Calculations on an ordered monolayer of the phosphonic acid C2H7O3P (R-PO(OH)2 → RPO3H* + H*, R = ethyl, H* on a surface anion) on adsorbate-free rutile-type SnO<sub>2</sub>(110) with BEEF-vdW on rev-vdW-DF2 geometries (remark: this kind of calculation missed its lab check; sensitive to the slab's thickness; at one density or more, not every molecule is bonded to the surface; at one density or more, a proton has passed between the heads, so the equation gives their average form; at one density or more, protons moved, so the layer isn't quite the equation's product) yield a SAM packing density with the lowest energy per adsorbate (2.33 vs 3.11 vs 4.66) of 2.33 molecules/nm².